{"compound": "In-doped wurtzite GaN with In on 33.3% of cation sites", "system": "(0001) film, -2% biaxial strain, one Ga32In16N48 SQS, single-domain", "method": "DFT (PBEsol)", "remark": "not checked against measurements", "piezoelectric constant e33 [C/m²]": 0.67, "piezoelectric constant e31 [C/m²]": -0.68, "piezoelectric constant e15 [C/m²]": -0.45, "e31,f piezoelectric coefficient of a substrate-clamped film [C/m²]": -0.88}
{"compound": "wurtzite GaN with Zn on 25% of the cation sites and Si on 25% of the cation sites", "system": "stress-free, one quasi-random Ga24Zn12Si12N48 cell, single domain", "method": "r2SCAN+rVV10", "remark": "not checked against measurements", "piezoelectric constant e33 [C/m²]": 0.79, "piezoelectric constant e31 [C/m²]": -0.39, "piezoelectric constant e15 [C/m²]": -0.28, "e31,f piezoelectric coefficient of a substrate-clamped film [C/m²]": -0.59}
{"compound": "Y-doped, O-deficient Pca2_1 Hf0.5Zr0.5O2 with Y on 6.25% of cation sites and O vacancies on 1.56% (charge-compensating) plus 1.56% (uncompensated) of the O sites", "system": "mechanically free, single Hf15Zr15Y2O62 SQS, monodomain, long axis as 1, polarization as 3, sign of P taken from the fluorite reference", "method": "hybrid DFT (HSE06)", "remark": "not checked against measurements", "piezoelectric constant e33 [C/m²]": -1.29, "piezoelectric constant e31 [C/m²]": -1.55, "piezoelectric constant e32 [C/m²]": -1.44, "piezoelectric constant e15 [C/m²]": -0.28, "piezoelectric constant e24 [C/m²]": 0.50}
{"compound": "Sc,Nb-codoped polar orthorhombic ZrO2 (Pca2₁) with 3.12% Sc and 3.12% Nb on the cation sites", "system": "mechanically free, single Zr30ScNbO64 SQS, monodomain, long axis as 1, polarization as 3, sign of P taken from the fluorite reference", "method": "hybrid DFT (HSE06)", "remark": "not checked against measurements", "piezoelectric constant e33 [C/m²]": -1.45, "piezoelectric constant e31 [C/m²]": -2.24, "piezoelectric constant e32 [C/m²]": -1.88, "piezoelectric constant e15 [C/m²]": -0.37, "piezoelectric constant e24 [C/m²]": 0.65}
{"compound": "B4 GaN with 8.33% As occupancy of the anion site", "system": "single-domain configuration, supercell of Ga48N44As4, σ_ij = 0 for all components", "method": "DFT (PBEsol)", "remark": "not checked against measurements", "piezoelectric constant e33 [C/m²]": 0.74, "piezoelectric constant e31 [C/m²]": -0.33, "piezoelectric constant e15 [C/m²]": -0.23, "e31,f piezoelectric coefficient of a substrate-clamped film [C/m²]": -0.51}
{"compound": "wurtzite AlN with In on 25% of the cation sites, with the dopants filling adjacent basal planes in turn", "system": "stress-free, Al36In12N48 cell, single domain", "method": "hybrid DFT (HSE06)", "remark": "not checked against measurements", "piezoelectric constant e33 [C/m²]": 1.20, "piezoelectric constant e31 [C/m²]": -0.51, "piezoelectric constant e15 [C/m²]": -0.41, "e31,f piezoelectric coefficient of a substrate-clamped film [C/m²]": -0.85}
{"compound": "La-doped wurtzite GaN with La on 16.7% of cation sites", "system": "(0001) film, -2% biaxial strain, one Ga40La8N48 SQS, single-domain", "method": "DFT-LDA", "remark": "not checked against measurements", "piezoelectric constant e33 [C/m²]": 0.75, "piezoelectric constant e31 [C/m²]": -0.72, "piezoelectric constant e15 [C/m²]": -0.62, "e31,f piezoelectric coefficient of a substrate-clamped film [C/m²]": -1.00}
{"compound": "zinc-doped HfO2 in the polar Pca2_1 phase, Zn on 9.38% of cation sites with compensating V_O on 4.69% of O sites", "system": "mechanically free, single Hf29Zn3O61 SQS, monodomain, long axis as 1, polarization as 3, sign of P taken from the fluorite reference", "method": "DFT (r2SCAN)", "remark": "not checked against measurements", "piezoelectric constant e33 [C/m²]": -0.87, "piezoelectric constant e31 [C/m²]": -0.61, "piezoelectric constant e32 [C/m²]": -0.95, "piezoelectric constant e15 [C/m²]": 0.07, "piezoelectric constant e24 [C/m²]": 0.74}
{"compound": "Gd,Nb-codoped polar orthorhombic ZrO2 (Pca2₁) with 12.5% Gd and 12.5% Nb on the cation sites", "system": "mechanically free, single Zr24Gd4Nb4O64 SQS, monodomain, long axis as 1, polarization as 3, sign of P taken from the fluorite reference", "method": "r2SCAN+rVV10", "remark": "not checked against measurements", "piezoelectric constant e33 [C/m²]": -2.44, "piezoelectric constant e31 [C/m²]": -2.60, "piezoelectric constant e32 [C/m²]": -2.43, "piezoelectric constant e15 [C/m²]": -0.35, "piezoelectric constant e24 [C/m²]": 0.87}
{"compound": "wurtzite ZnO with Si on 4.17% of the cation sites and compensating vacancies on 4.17% of the cation sites", "system": "stress-free, one quasi-random Zn44Si2O48 cell, single domain", "method": "r2SCAN+rVV10", "remark": "not checked against measurements", "piezoelectric constant e33 [C/m²]": 1.26, "piezoelectric constant e31 [C/m²]": -0.65, "piezoelectric constant e15 [C/m²]": -0.50, "e31,f piezoelectric coefficient of a substrate-clamped film [C/m²]": -1.27}
{"compound": "polar Pca2₁ phase of Hf0.5Zr0.5O2 with 6.25 cat.% Ce", "system": "(111)-oriented film, ε = +1% (biaxial), one Hf15Zr15Ce2O64 special quasirandom structure, monodomain, x1 along the long cell axis, x3 along P referenced to fluorite", "method": "DFT (r2SCAN)", "remark": "not checked against measurements", "piezoelectric constant e33 [C/m²]": -1.36, "piezoelectric constant e31 [C/m²]": -2.25, "piezoelectric constant e32 [C/m²]": -1.73, "piezoelectric constant e15 [C/m²]": -0.34, "piezoelectric constant e24 [C/m²]": 0.67}
{"compound": "Sc-doped wurtzite AlN with Sc on 25% of cation sites", "system": "(0001) film, -3% biaxial strain, one Al36Sc12N48 SQS, single-domain", "method": "DFT (r2SCAN)", "remark": "not checked against measurements", "piezoelectric constant e33 [C/m²]": 1.32, "piezoelectric constant e31 [C/m²]": -0.78, "piezoelectric constant e15 [C/m²]": -0.48, "e31,f piezoelectric coefficient of a substrate-clamped film [C/m²]": -1.31}
{"compound": "ytterbium-doped ZrO2 in the polar Pca2_1 phase, Yb on 18.8% of cation sites with compensating V_O on 4.69% of O sites", "system": "mechanically free, single Zr26Yb6O61 SQS, monodomain, long axis as 1, polarization as 3, sign of P taken from the fluorite reference", "method": "DFT (r2SCAN)", "remark": "not checked against measurements; the polar phase is strongly distorted; functionals disagree widely", "piezoelectric constant e33 [C/m²]": 0.24}
{"compound": "lead-doped HfO2 in the polar Pca2_1 phase, Pb on 6.25% of cation sites with compensating V_O on 3.12% of O sites", "system": "mechanically free, single Hf30Pb2O62 SQS, monodomain, long axis as 1, polarization as 3, sign of P taken from the fluorite reference", "method": "DFT (PBEsol)", "remark": "not checked against measurements", "piezoelectric constant e33 [C/m²]": -1.24, "piezoelectric constant e31 [C/m²]": -1.59, "piezoelectric constant e32 [C/m²]": -1.57, "piezoelectric constant e15 [C/m²]": -0.23, "piezoelectric constant e24 [C/m²]": 0.58}
{"compound": "yttrium-doped Hf0.5Zr0.5O2 in the polar Pca2_1 phase, Y on 12.5% of cation sites with compensating V_O on 3.12% of O sites", "system": "(001)-oriented film, ε = -2% (biaxial), one Hf14Zr14Y4O62 special quasirandom structure, monodomain, x1 along the long cell axis, x3 along P referenced to fluorite", "method": "DFT (PBEsol)", "remark": "not checked against measurements", "piezoelectric constant e33 [C/m²]": -0.14, "piezoelectric constant e31 [C/m²]": 0.69, "piezoelectric constant e32 [C/m²]": -1.35, "piezoelectric constant e15 [C/m²]": 0.41, "piezoelectric constant e24 [C/m²]": 0.96}
{"compound": "In,Ta-codoped polar orthorhombic HfO2 (Pca2₁) with 12.5% In and 12.5% Ta on the cation sites", "system": "mechanically free, single Hf24In4Ta4O64 SQS, monodomain, long axis as 1, polarization as 3, sign of P taken from the fluorite reference", "method": "r2SCAN+rVV10", "remark": "not checked against measurements", "piezoelectric constant e33 [C/m²]": -1.53, "piezoelectric constant e31 [C/m²]": -2.16, "piezoelectric constant e32 [C/m²]": -1.50, "piezoelectric constant e15 [C/m²]": -0.32, "piezoelectric constant e24 [C/m²]": 0.61}
{"compound": "La,Nb-codoped polar orthorhombic ZrO2 (Pca2₁) with 6.25% La and 6.25% Nb on the cation sites", "system": "(001)-oriented film, ε = +2% (biaxial), one Zr28La2Nb2O64 special quasirandom structure, monodomain, x1 along the long cell axis, x3 along P referenced to fluorite", "method": "DFT (r2SCAN)", "remark": "not checked against measurements", "piezoelectric constant e33 [C/m²]": -2.88, "piezoelectric constant e31 [C/m²]": -5.15, "piezoelectric constant e32 [C/m²]": -3.00, "piezoelectric constant e15 [C/m²]": -0.79, "piezoelectric constant e24 [C/m²]": 0.47}
{"compound": "polar orthorhombic (Pca21) HfO2 with Y on 18.8% of the cation sites and compensating vacancies on 4.69% of the O sites", "system": "stress-free, one quasi-random Hf26Y6O61 cell, single domain, axis 1 the long one and 3 along the polarization as counted from fluorite", "method": "DFT (PBEsol)", "remark": "not checked against measurements; the polar phase is strongly distorted", "piezoelectric constant e33 [C/m²]": 0.11, "piezoelectric constant e31 [C/m²]": 1.14, "piezoelectric constant e32 [C/m²]": 0.28, "piezoelectric constant e15 [C/m²]": 0.33, "piezoelectric constant e24 [C/m²]": 0.71}
{"compound": "polar orthorhombic (Pca21) Hf0.5Zr0.5O2 with Nb on 12.5% of the cation sites and compensating vacancies on 3.12% of the cation sites", "system": "stress-free, one quasi-random Zr14Hf13Nb4O64 cell, single domain, axis 1 the long one and 3 along the polarization as counted from fluorite", "method": "DFT (r2SCAN)", "remark": "not checked against measurements", "piezoelectric constant e33 [C/m²]": -1.74, "piezoelectric constant e31 [C/m²]": -3.17, "piezoelectric constant e32 [C/m²]": -2.40, "piezoelectric constant e15 [C/m²]": -0.43, "piezoelectric constant e24 [C/m²]": 0.49}
{"compound": "wurtzite Al0.75Sc0.25N with carbon and oxygen impurities occupying 2.08% and 2.08% of the anion sublattice, respectively", "system": "cell and ions relaxed to zero stress, one Al36Sc12CN46O SQS cell, single ferroelectric domain", "method": "DFT (PBEsol)", "remark": "not checked against measurements", "piezoelectric constant e33 [C/m²]": 2.53, "piezoelectric constant e31 [C/m²]": -0.78, "piezoelectric constant e15 [C/m²]": -0.27, "e31,f piezoelectric coefficient of a substrate-clamped film [C/m²]": -2.26}
{"compound": "polar orthorhombic ZrO2 whose cation sites are 6.25% Y and 6.25% Ga, with 3.12% of the O sites vacant to compensate", "system": "mechanically free, single Zr28Y2Ga2O62 SQS, monodomain, long axis as 1, polarization as 3, sign of P taken from the fluorite reference", "method": "DFT (PBEsol)", "remark": "not checked against measurements; functionals disagree widely", "piezoelectric constant e33 [C/m²]": -1.61}
{"compound": "wurtzite Al0.67Sc0.33N with carbon and oxygen impurities occupying 4.17% and 4.17% of the anion sublattice, respectively", "system": "cell and ions relaxed to zero stress, one Al32Sc16C2N44O2 SQS cell, single ferroelectric domain", "method": "DFT-LDA", "remark": "not checked against measurements", "piezoelectric constant e33 [C/m²]": 2.95, "piezoelectric constant e31 [C/m²]": -0.83, "piezoelectric constant e15 [C/m²]": -0.26, "e31,f piezoelectric coefficient of a substrate-clamped film [C/m²]": -2.96}
{"compound": "(Li, Nb)-codoped w-GaN with Li on 8.33% and Nb on 8.33% of cation sites", "system": "cell and ions relaxed to zero stress, one Ga40Li4Nb4N48 SQS cell, single ferroelectric domain", "method": "DFT-LDA", "remark": "not checked against measurements", "piezoelectric constant e33 [C/m²]": 0.92, "piezoelectric constant e31 [C/m²]": -0.51, "piezoelectric constant e15 [C/m²]": -0.25, "e31,f piezoelectric coefficient of a substrate-clamped film [C/m²]": -0.82}
{"compound": "(Be, Ge)-codoped w-GaN with Be on 8.33% and Ge on 8.33% of cation sites", "system": "cell and ions relaxed to zero stress, one Ga40Be4Ge4N48 SQS cell, single ferroelectric domain", "method": "DFT (r2SCAN)", "remark": "not checked against measurements", "piezoelectric constant e33 [C/m²]": 0.60, "piezoelectric constant e31 [C/m²]": -0.37, "piezoelectric constant e15 [C/m²]": -0.23, "e31,f piezoelectric coefficient of a substrate-clamped film [C/m²]": -0.51}